| Crystal | System | Method | Remark | Reaction energy of filling the O vacancy (negative if favourable) (from ½F2, charge 0 when empty and +1 when filled, Fermi level at the conduction band minimum) [eV] | Reaction energy of filling the O vacancy (negative if favourable) (from ½F2, charge +2 when empty and +1 when filled, Fermi level at the conduction band minimum) [eV] |
|---|---|---|---|---|---|
| substitutional F at the O site in amorphous InGaZnO₄ | on O site, pre-defect bond distances 2.02 Å to Ga and 2.11/2.16/2.29 Å to In | r²SCAN | a learned potential made the glass; not checked against measurements; one site in one model | -5.09 | -4.06 |